Computed values

Q: What does RPBE give for an O atom in an interstitial site of the asymmetric 77° (9 -5 -4 -3)/(-3 8 -5 -7) GB in hcp Ru (site no. 1 of 116 in order of increasing energy from a machine-learning potential, 1.09 solutes per nm²) (remark: not checked against measurements)?
A: The energy of segregation from the most favorable bulk Ru site (negative for exothermic segregation) is -2.14 eV.